Within r2SCAN (VASP, relaxed), B_Si at the a-Ti0.50Si0.50/Si contact (plane 4, site 4, 4 Si neighbours, sample 14) is found to have a segregation energy from the bulk of -0.52 eV, a shift of the electron barrier of 0.521 eV and a volume added by the dopant of -10.9 Å³.